Simulation summary

[DFT-r2SCAN] PdInSn [F-43m]: DOS within ~0.4 eV of E_F = 0.354 states/eV per atom
[rev-vdW-DF2] Hf2MoPt [P4/mmm]: DOS within ~0.4 eV of E_F = 0.649 states/eV per atom
[vdW-DF] Hf2ZrSnSe6S2 [C2]: DOS within ~0.4 eV of E_F = 0.204 states/eV per atom
[DFT (LDA)] La4Rh4PbSi3 [I4mm], on the lattice of Y4Rh4PbSi3: DOS within ~0.4 eV of E_F = 0.841 states/eV per atom
[optB88-vdW] AlBiTe2 [C2/c]: DOS within ~0.4 eV of E_F = 0.366 states/eV per atom, max. Γ phonon freq. (computed cell) = 287.4 cm^-1
[DFT-PBEsol] Hg5Sn3Se8 [R-3m]: DOS within ~0.4 eV of E_F = 0.293 states/eV per atom
[SG4] Al4N2PAs [I-42m]: DOS within ~0.4 eV of E_F = 0.190 states/eV per atom
[SOGGA] HfTiWCu [Imm2]: DOS within ~0.4 eV of E_F = 0.732 states/eV per atom
[DFT-r2SCAN] Ag5Co [P4/mmm]: DOS within ~0.4 eV of E_F = 0.401 states/eV per atom, max. Γ phonon freq. (computed cell) = 199.6 cm^-1, maximum atom-resolved spin moment = 2.112 μB
[DFT-PBEsol] Ti3TaC2 [R-3m]: DOS within ~0.4 eV of E_F = 0.659 states/eV per atom, Hill shear modulus = 52.74 GPa, isotropic Young's modulus in the Voigt–Reuss–Hill (VRH) scheme = 143.5 GPa, elastic stiffness coefficient c11 = 343.7 GPa, elastic stiffness coefficient c12 = 107.0 GPa, elastic stiffness coefficient c13 = 92.46 GPa
[HSE12s] Ba2Au4ZnGaIn2 [C222]: DOS within ~0.4 eV of E_F = 0.492 states/eV per atom
[rVV10] NbV3Ni8 [Immm], +1% biaxial strain in the (001) plane: DOS within ~0.4 eV of E_F = 0.801 states/eV per atom